formula	symmetry	system	theory	remark	result
CuAl2VN4	I-42m	-	r2SCAN+rVV10	-	magnetic moment per atom 0.00 Bohr magnetons per atom
FeNi6Si	#225	-	r²SCAN	-	modulus of elasticity in shear 106 GPa; Young's modulus (Y) 275 GPa
Ca3Sn2O7	#36	-	HSE	-	computed band gap 4.45 eV
KSc3O5	#63	-	r2SCAN+rVV10	-	ρ 3.75 g/cc; E_compound − E_competing phases 68 meV/atom; atomisation energy per atom 6.57 eV per atom
NaLu2CuSe4	#10	-	r2SCAN+rVV10	-	magnetic moment per atom 0.00 Bohr magnetons per atom
Mg3VS4	#166	-	r2SCAN+rVV10	-	volume per atom 17.0 Å³ per atom
MgFe2O3	#15	start: HSE06	spin-polarised G0W0 from HSE06	-	energy of the lowest unoccupied d state relative to the CBM (G0W0 on HSE06) 0.75 eV
W2Pt	#129	-	DFT-LDA	-	E_form -0.04 eV per atom
BiSbO2S	#12	-	G0W0 with spin-orbit coupling	-	computed band gap 2.33 eV
CuAlF6	R-3	-	r2SCAN+rVV10	-	highest magnetic moment on any atom 1.26 Bohr magnetons; saturation magnetization 0.28 T; energy of the lowest non-ferromagnetic order relative to the ferromagnetic state 3 meV per magnetic atom
Tm2RhGe2	#12	-	r²SCAN	-	E_form -1.04 eV per atom
Ga3AsO6	#160	-	r2SCAN+rVV10	-	magnetic moment per atom 0.00 Bohr magnetons per atom
Zn7B36N36	#8	-	r²SCAN	-	ρ 2.33 g/cc; E_compound − E_competing phases 85 meV/atom; atomisation energy per atom 6.31 eV per atom; electronic DOS g(EF) 0.02 per eV per atom
KLiBa2Th4CO3F12	#65	-	r2SCAN+rVV10	-	modulus of elasticity in shear 51 GPa; Young's modulus (Y) 131 GPa
Ag3(SO4)4	#122	-	r²SCAN	the magnetic order is undecided	magnetic moment per atom 0.00 Bohr magnetons per atom
Mn2Al2Ge	P4/nmm	-	r²SCAN	-	bulk modulus B 92 GPa
NiCoTe4	#10	-	r²SCAN	-	E_form -0.18 eV per atom
SrCa(O2)2	C2	-	r²SCAN	-	computed band gap 3.58 eV
Mo3GaSi5	Fdd2	(010) surface	r²SCAN	-	hydrogen adsorption energy calculated with the r²SCAN functional -0.29 eV
AgZn7Ta16O48	#8	-	r2SCANh	-	E_form -2.74 eV per atom
BAs3O6	#2	-	HSE	-	E_form -1.51 eV per atom
Hf3IrPtCuInSnSb	#156	-	r²SCAN	-	modulus of elasticity in shear 73 GPa; Young's modulus (Y) 187 GPa
K5Ba3Bi4Hf4O24	#215	-	r²SCAN	-	bulk modulus B 148 GPa
BaO	#63	-	HSE06+D3	-	volume per atom 20.3 Å³ per atom